At the r2SCAN+rVV10 level, AsGeKTe3 in P2_1/m shows a ⟨V_Bader⟩(K) of 22.5 Å^3, a ⟨V_Bader⟩(Ge) of 21.3 Å^3, a ⟨V_Bader⟩(As) of 19.5 Å^3 and a ⟨V_Bader⟩(Te) of 41.7 Å^3.

According to r2SCAN+U, Fe2O12P3 in R-3c has a ⟨V_Bader⟩(Fe) of 7.3 Å^3, a ⟨V_Bader⟩(P) of 2.8 Å^3 and a ⟨V_Bader⟩(O) of 16.6 Å^3.

According to r2SCAN+rVV10, Bi2CuS6U in R3 has a ⟨V_Bader⟩(Bi) of 22.6 Å^3, a ⟨V_Bader⟩(Cu) of 15.9 Å^3, a ⟨V_Bader⟩(U) of 18.3 Å^3 and a ⟨V_Bader⟩(S) of 28.2 Å^3.

At the r2SCAN level, Y2RhGa3 in P63/mmc shows a ⟨V_Bader⟩(Y) of 16.1 Å^3, a ⟨V_Bader⟩(Rh) of 22.6 Å^3 and a ⟨V_Bader⟩(Ga) of 19.1 Å^3.

According to r2SCAN+U, Ba2NiO6U in Fm-3m has a ⟨V_Bader⟩(Ba) of 22.3 Å^3, a ⟨V_Bader⟩(Ni) of 8.9 Å^3, a ⟨V_Bader⟩(U) of 13.5 Å^3 and a ⟨V_Bader⟩(O) of 13.1 Å^3.

According to r2SCAN+rVV10, CaCl8Ga2 in C2/m has a ⟨V_Bader⟩(Ca) of 13.5 Å^3, a ⟨V_Bader⟩(Ga) of 10.9 Å^3 and a ⟨V_Bader⟩(Cl) of 33.3 Å^3.

According to r2SCAN, NiFeN in P4/mmm has a ⟨V_Bader⟩(Ni) of 11.5 Å^3, a ⟨V_Bader⟩(Fe) of 9.0 Å^3 and a ⟨V_Bader⟩(N) of 8.7 Å^3.

According to r2SCAN+U, Fe3MgO13P3 in P2_1/m has a ⟨V_Bader⟩(Mg) of 5.7 Å^3, a ⟨V_Bader⟩(Fe) of 8.1 Å^3, a ⟨V_Bader⟩(P) of 2.8 Å^3 and a ⟨V_Bader⟩(O) of 14.9 Å^3.